DFT results

crystal & symmetry & method & V/N [Å^3/atom] \\
\hline
hexagonal Y$_3$Mg$_3$RhGa$_2$ intermetallic & P$\bar{6}$2m, No. 189 & DFT-r2SCAN & 22.0 \\